DFT results

Ge3Si6C5 (R3m), at 1 GPa by LDA -> density of states N(E) averaged over approximately EF ± 0.4 eV 0.297 states/eV per atom